Simulation summary

## 4H-carborundum, Co_Si center, 4H polytype, charge -2, spin 3/2, on the hexagonal site of Si, about C3v symmetry, nucleus: C with 3 Si at 1.82 to 1.83 Å and 1 Co at 2.02 Å, 2.02 Å from the atom with the most spin, mean of 3 alike
HSE06 results
isotropic HFCC for ¹³C: -0.52 MHz
anisotropic ¹³C HFC A_aniso (A∥ = A_iso + 2A_aniso): 1.96 MHz
atomic spin population (Voronoi partitioning): 0.052 electrons
local p-channel spin population (PAW-sphere projection): 0.016 electrons